| crystal | symmetry | method | result |
|---|---|---|---|
| monoclinic Co3AsO8 | C2/m, #12 | r²SCAN+U and HSE06 | electronic contribution to the dielectric constant 6.09; ε_0 − ε_∞ 5.35; refractive index n 2.47; optical birefringence 0.525; below-gap reflectance 0.179; high-frequency polarizability α_∞ 18.6 Å³ per formula unit |
| Sc3As2S | Immm | r²SCAN | rms atomic displacement of scandium per Cartesian direction at 298 K 0.080 Å; rms atomic displacement of arsenic per Cartesian direction at 298 K 0.070 Å; rms atomic displacement of sulfur per Cartesian direction at 298 K 0.076 Å |